Computed values

At the DFT-LDA level, the (110) surface of CoNiAl2 [P4/mmm] (8.2 Å film) (remark: doubtful: it includes the strain energy of another functional's geometry) shows a surface energy of 2.12 J/m^2.
At the WC level, a Zr2BC(10-10) slab [R-3m, No. 166] (film 5.8 angstroms in thickness) (remark: doubtful: it includes the strain energy of another functional's geometry) shows a surface energy of 3.33 J/m^2.
According to PET-OMat-S (machine-learned potential), the (11-20) surface of GaAlPSb [P3m1] (8.2 Å film) has a surface energy of 0.38 J/m^2.
At the GGA-PBE level, the (11-20) surface of PtCoO2 [R-3m] (7.1 Å film) shows a surface energy of 1.51 J/m^2.
At the MACE-MPA-0 (machine-learned potential) level, the (001) surface of MnSe [Fm-3m] (13.1 Å film) (remark: not the ground state) shows a surface energy of 0.22 J/m^2.
At the SevenNet-0 (machine-learned potential) level, a Co2Rh(10-10) slab [P-3m1, No. 164] (film 8.9 angstroms in thickness) shows a surface energy of 1.87 J/m^2.
According to SevenNet-l3i5 (machine-learned potential), a GaCoNa2O4(010) slab [C2/m, No. 12] (film 4.4 angstroms in thickness) has a surface energy of 0.84 J/m^2.
At the GGA-PBEsol level, a GeSiN2O(001) slab [P21, No. 4] (film 4.8 angstroms in thickness) shows a surface energy of 1.54 J/m^2.
According to rigid-ion Morse (force field), a SnGeO4(001) slab [I41/a, No. 88] (film 10.9 angstroms in thickness) has a surface energy of 0.82 J/m^2.
At the r2SCAN meta-GGA level, the (010) surface of ZrRuSi2 [Pmc21] (21.2 Å film) (remark: doubtful: it includes the strain energy of another functional's geometry) shows a surface energy of 2.61 J/m^2.
According to WC, a L10 iron platinum(110) slab [P4/mmm, No. 123] (film 11.4 angstroms in thickness) (remark: doubtful: it includes the strain energy of another functional's geometry) has a surface energy of 2.68 J/m^2.
According to PBEsol+D3(BJ), the (0001) surface of 4H-Cu [P63/mmc] (18.7 Å film) (remark: doubtful: the k-mesh, or the interpolation on it, may be too coarse) has a surface energy of 2.66 J/m^2. Measurements on Cu (Fm-3m) find a mean surface energy of 1.67 J/m² (solid-vapour, used for boundary data at 1065 C).
According to PBE+D4, an aluminum arsenide(110) slab (film 22.3 angstroms in thickness) (remark: doubtful: it includes the strain energy of another functional's geometry) has a surface energy of 0.95 J/m^2.
According to GGA-PBEsol, a Ti2ZrHfN2(100) slab [Cmmm, No. 65] (film 3.5 angstroms in thickness) has a surface energy of 2.25 J/m^2.
According to GGA-PBE, a hafnium titanate(010) slab [P21/m, No. 11] (film 5.5 angstroms in thickness) has a surface energy of 0.91 J/m^2.
At the GGA-PBEsol level, a ferroelectric orthorhombic zirconium dioxide(100) slab (film 10.5 angstroms in thickness) (remark: doubtful: the cells may differ in a second way, such as a distortion that only some of them made, so their differences needn't come from the stated change) shows a surface energy of 1.41 J/m^2. Experimentally, ZrO2 (monoclinic, P21/c) has a mean surface energy of 1.9 J/m² (surface enthalpy, derived from calorimetric data).
At the GGA-PBE level, a baddeleyite-type hafnia(010) slab (film 7.7 angstroms in thickness) (remark: doubtful: it includes the strain energy of another functional's geometry) shows a surface energy of 2.55 J/m^2.
According to GGA-PBE, the (11-20) surface of NaYF4 [R-3m] (3.9 Å film) has a surface energy of 0.32 J/m^2.
According to PET-MAD-S 1.6+D3(BJ) (machine-learned potential), an Al3GaSb4(11-20) slab [R3m, No. 160] (film 4.4 angstroms in thickness) has a surface energy of 0.65 J/m^2.
According to DFT-LDA, the (11-20) surface of Pb2SnSSe2 [P3m1] (6.5 Å film) (remark: doubtful: it includes the strain energy of another functional's geometry) has a surface energy of 0.51 J/m^2.
According to rigid-ion Morse (force field), an Al4GeO8(001) slab [C2/m, No. 12] (film 22.8 angstroms in thickness) has a surface energy of 2.42 J/m^2.
According to PBE+D3(BJ), an Al3GaAs3Sb(010) slab [Cm, No. 8] (film 4.1 angstroms in thickness) (remark: doubtful: it includes the strain energy of another functional's geometry) has a surface energy of 0.72 J/m^2.
According to GGA-PBE, an Al2CuAg(11-20) slab [P-6m2, No. 187] (film 7.1 angstroms in thickness) (remark: doubtful: it includes the strain energy of another functional's geometry) has a surface energy of 0.86 J/m^2.
According to r2SCAN meta-GGA, a quicklime(110) slab (film 13.7 angstroms in thickness) (remark: doubtful: it includes the strain energy of another functional's geometry) has a surface energy of 1.69 J/m^2. Measurements on CaO (Fm-3m) find a mean surface energy of 1.31 J/m² (heat of solution).